First-principles data

When Ti3W(001) [Cmcm] (8.8 Å slab) is calculated with HSE, the D(E) averaged from about 0.2 eV below to about 0.2 eV above EF is 0.686 states/eV per atom.